At the optB88-vdW//rev-vdW-DF2 level, CH3OH* dissociation to CH3O* + H* on F/Mo(321) with 10.8 F atoms/nm² (in-plane cell area 1.11 nm²) (remark: not checked against measurements) shows an energy change of the surface reaction, each species adsorbed on its own of -0.82 eV.

According to DFT-HSE06, O-site C near the a-HfO2/a-InGaZnO4 interface (d_int = 3.7 Å (in a-InGaZnO4, from interface #2)) (remark: one site in one model; one charge is only metastable; the glass itself may hold the carrier; includes a wider rearrangement of the stack; an unsure charge correction; this method missed its lab check) has a Fermi level above the amorphous InGaZnO4 VBM at which charge states +6 and +4 have equal formation energy of 2.64 eV.

According to harmonic transition-state theory on rev-vdW-DF2, the surface reaction Si2H6(ads) → SiH3SiH2(ads) + H(ads) on Co/Si-terminated CoSi(100) initially covered with CH2CHCH2 at 3.4 per nm² (in-plane cell area 1.17 nm²) (remark: this method missed its lab check on clean surfaces' barriers; the layer rearranges into a higher form than its reference, and a lower one may exist; an adsorbed state may be short-lived; it may split as it lands) has a log10 of the rate constant of the forward reaction in s⁻¹ at 200 °C of 12.7, a log10 of the rate constant of the forward reaction in s⁻¹ at 300 °C of 12.8 and a log10 of the rate constant of the forward reaction in s⁻¹ at 400 °C of 12.9.

According to r2SCAN on HSE06 geometries, Mn_Si in 3C-SiC in F-43m (3C polytype, charge -1, spin 2, about Cs symmetry, nucleus: Si with 4 C at 1.86 to 1.90 Å, 3.07 Å from the atom with the most spin, mean of 4 alike, the higher in isotropic coupling's size of 2 such) (remark: the isotropic part lacks core polarization) has an isotropic HFCC of ²⁹Si of -8.53 MHz and an A_dip(²⁹Si) (A∥ = A_iso + 2A_dip) of -0.54 MHz.

According to RPBE on r2SCAN geometries, a vanadium substitutional on tungsten in W2C in P-31m (remark: not checked against measurements) has a dissolution energy of V with elemental bulk V and W as reference states of -1.03 eV.

According to DFT-HSE06, Ru on Zr's site in monoclinic ZrO2 in P21/c (charge -3, spin 1/2, about C1 symmetry, nucleus: Zr with 7 O at 2.01 to 2.30 Å and 1 Ru at 2.79 Å, 2.79 Å from the atom with the most spin) (remark: hardly checked against measurements for such a metal; this charge is never the stable one; the isotropic part lacks core polarization) has a Zr-91 spin-dipolar hyperfine constant A_dip (A∥ = A_iso + 2A_dip) of 0.71 MHz.

At the DFT-r2SCAN level, interstitial H in amorphous In-W-Zn-O with an In:W:Zn atomic ratio of 3:1:2 (H bound to Zn/In at 1.65/1.89 Å, q = -1, no O closer to H than the one at 2.65 Å) (remark: a learned potential made the glass; this method's wavenumbers just missed their lab check) shows a highest harmonic wavenumber of H of 1532 cm-1 and a Bader charge of H of -0.40 e.

According to binary-encounter-Bethe (BEB) theory on G0W0 levels//ωB97X-D3(BJ), gaseous BEt2 (name: diethylboron) (remark: not checked against measurements) has an electron-impact TICS at 50 eV of 14.0 Å², an electron-impact TICS at 70 eV of 14.6 Å², an electron-impact TICS at 100 eV of 14.0 Å², an electron-impact TICS at 200 eV of 10.9 Å², an electron-impact TICS at 500 eV of 6.26 Å² and an electron-impact TICS at 1000 eV of 3.77 Å².